First-principles data

- GeSi3Ti4 [C2/m, monoclinic]: LDA (remark: doubtful: it includes the strain energy of another functional's geometry) enthalpy of formation -0.6 eV/atom
- TiZrSi2O8 [I-4m2]: MACE-MPA-0 (machine-learned potential) enthalpy of formation -3.1 eV/atom
- AlGaIn6N8 [P3m1, trigonal]: PBE (remark: doubtful: it includes the strain energy of another functional's geometry) enthalpy of formation -0.1 eV/atom
- PtSi2Zr [Pmc2_1, orthorhombic]: PW91 enthalpy of formation -0.6 eV/atom
- WMo3S8 [P-6m2]: r²SCAN (remark: doubtful: it includes the strain energy of another functional's geometry) enthalpy of formation -1.0 eV/atom
- WTa2Ge2Si4 [C2]: PBE enthalpy of formation -0.3 eV/atom
- Si5C4Ge [R3m]: MACE-MPA-0 (machine-learned potential) enthalpy of formation -0.1 eV/atom
- CuAu-ordered InGaP2 [P-4m2]: PET-OMAD-S+D3(BJ) (machine-learned potential) enthalpy of formation -0.2 eV/atom
- NiO6Sc2Sn [P-6m2, hexagonal]: PBEsol enthalpy of formation -2.3 eV/atom
- CrMo2N3 [Cmc2_1, orthorhombic]: PBEsol enthalpy of formation -0.6 eV/atom
- TiVO4 [C2/c]: r²SCAN (remark: doubtful: it includes the strain energy of another functional's geometry) enthalpy of formation -2.9 eV/atom
- alarsite (aluminium arsenate): MACE-MPA-0+D3(BJ) (machine-learned potential) enthalpy of formation -2.2 eV/atom; vs experiment: formation enthalpy -2.4721 eV/atom (298.15 K)
- BiBrZn2 [R3m, rhombohedral]: r2SCAN+D4+SOC enthalpy of formation -0.2 eV/atom
- NiSnTa2O8 [C2/m]: PBE enthalpy of formation -2.0 eV/atom
- In3P2As [I-4m2]: PBEsol enthalpy of formation -0.2 eV/atom
- Ca2CrO6P [Cmc2_1, orthorhombic]: PBE+U enthalpy of formation -3.0 eV/atom